Simulation summary

compound, space group, system, method, result
AgIn6Bi, #123, -, LDA, density of states within about 0.4 eV of the Fermi level 0.424 states/eV per atom
Pt13Ag3, #187, -, LDA, density of states within about 0.4 eV of the Fermi level 1.093 states/eV per atom
Pt2AgGa2, #127, "neutral vacant platinum site, 30-atom supercell", HSE06, density of states within about 0.4 eV of the Fermi level 0.198 states/eV per atom
Ti3Sn, #221, "platinum at the tin position, 25% Pt-doped", LAK, density of states within about 0.4 eV of the Fermi level 1.271 states/eV per atom
Ti6Rh7Al16, #225, "neutral vacant aluminum site (9-fold site), 29-atom supercell", PBEsol, density of states within about 0.4 eV of the Fermi level 0.657 states/eV per atom
PtAu7, #225, -, r2SCAN, density of states within about 0.4 eV of the Fermi level 0.262 states/eV per atom
NbV4Fe5, #123, -, PBEsol, density of states within about 0.4 eV of the Fermi level 1.113 states/eV per atom; spin polarisation near the Fermi level 28.76 %; largest spin moment on one atom 0.966 μB
V3Cr5, #65, "niobium at the vanadium position (site 1 of 2), 1/12 substitution", TM, density of states within about 0.4 eV of the Fermi level 0.802 states/eV per atom